- příbramite (CuSbSe2) (space group Pnma): GLLB-SC harmonic mean of the directional hole effective masses 1.084 m_0
- Li (space group Fm-3m, no. 225): PBE+D3(BJ) bulk modulus 16 GPa; vs experimental value: Li (Im-3m): bulk modulus 11.5 GPa (compressibility)